First-principles data

We ran DFT (PBEsol) on the Cu3Au-type MnNi₃(311) surface (4.2 Å slab) and found that its net spin moment is 1.34 μB per atom.
When Sc₈As₃PSe₄ in R-3m is calculated with hybrid DFT (HSE06), the E_form is -1.76 eV per atom.
When V₂Se₃SN₆Cl₄ in P1 is calculated with r2SCAN+D3(BJ) (remark: doubtful), the conduction-band effective mass is 3.14 m_0.
We ran SevenNet-0 (machine-learned potential) on the neutral point defect Mn_Ir in MnIrPt₂ in P4/mmm (32-atom host supercell, chemical potentials taken from the elemental phases) and found that its formation energy is -0.18 eV.
We ran DD-RSH-CAM on fergusonite YNbO₄ in C2/c and found that its computed width of the largest electronic gap close to EF is 6.376 eV and its computed energy gap between occupied and unoccupied states is 6.376 eV. Experimentally, it has a band gap of 4.1 eV.
When the point defect Bi_Sn in Sr₄HgSn₂ in R-3m (1 of 8 replaced) is calculated with r2SCAN+rVV10, the maximum local spin moment is 0.045 Bohr magnetons.
We ran rev-vdW-DF2 on Ba₂TaN₃ in C2/c (remark: doubtful: it includes the strain energy of another functional's geometry) and found that its E_form is -1.34 eV per atom.
When the neutral point defect V_Sb (site 1 of 4) in In₄GaPSb₄ in Cm (30 atoms per supercell) is calculated with DFT (PBEsol), the computed energy gap between occupied and unoccupied states is 0.000 eV.
When RaAg₂SiS₄ in I222 is calculated with DFT (PBEsol), the optical absorption threshold at 10 per micron is 2.796 eV, the spectral reflectance at 589 nm is 24.28 %, the real refractive index (589 nm) is 2.943, the k (589 nm) is 0.023, the real refractive index (193 nm) is 2.259 and the k (193 nm) is 1.727.
When the point defect Sb_Ni in Ni₂Mn₃O₈ in C2/m (1 of 8 replaced) is calculated with hybrid DFT (HSE06), the computed energy gap between occupied and unoccupied states is 1.142 eV, the total spin moment ms of the cell is 23 Bohr magnetons and the maximum local spin moment is 3.374 Bohr magnetons.
When Ca2Sn2AsP in P4mm is calculated with hybrid DFT (HSE06), the electronic density of states near the Fermi level (within about 0.2 eV) is 0.201 states/eV per atom.
We ran PET-OMat-S (machine-learned potential) on LaCu3 in P63/mmc and found that its average volume per atom is 18.9 Å³/atom.